Calculated properties

* 5-layer stack of WSe2 in AbA BcB CaC BcB CaC stacking, stacking notation starts at the bottom, capitals mark anions: r2SCAN+rVV10 (remark: not checked against measurements) V_5 − V_4 (mean electrostatic potential at each layer's atoms, layers numbered from the bottom) -53.7 mV, 2D electron density gained by layer 5 from layer 4 beneath it 1.52 ×10¹² cm⁻²
* 5-layer stack of MoS2 in AbA BcB CbC AcA CaC stacking, stacking notation starts at the bottom, capitals mark anions: r2SCAN+rVV10 (remark: not checked against measurements) V_5 − V_4 (mean electrostatic potential at each layer's atoms, layers numbered from the bottom) -7.7 mV, 2D electron density gained by layer 5 from layer 4 beneath it 0.10 ×10¹² cm⁻²